crystal, system, method, remark, initial-state O 1s binding-energy shift (relative to its element's mean in the defect-free film) [eV], initial-state O 1s binding-energy shift (relative to the same atom without the defect) [eV]
InGaZnO4 in the amorphous state, "O atom (bonded to 1 In, 2 Ga and 1 Zn; 3.16 Å from the defect) at an O vacancy (charge 0; the missing O was bonded to 2 In and 1 Ga; nearest metals Ga at 1.7 Å, In at 1.9 Å, In at 2.7 Å, In at 3.5 Å and In at 3.6 Å)", r2SCAN meta-GGA, not checked against measurements; a learned potential made the glass; with the core hole its sign may differ, 0.07, 0.14